Calculated properties

When a surface N atom (bonded to 4 Ta, and to Si of the adsorbate; 0.3 Å above the adsorbate-free surface's top heavy atom) beside intact adsorbed SiMe2(NMe2)2 on TaN(100) (cubic, clean, distorted) (adsorbate coverage of 0.65 per nm²) is calculated with r2SCAN+rVV10 (remark: the thin slab distorts; the surface is metastable, as it has a lower form; partly dissociated, with a bond stretched by over 18%), the d_min(N–Ta) is 2.16 Å, the longest N–Ta bond is 2.33 Å and the N–Si bond length to the adsorbate is 1.78 Å.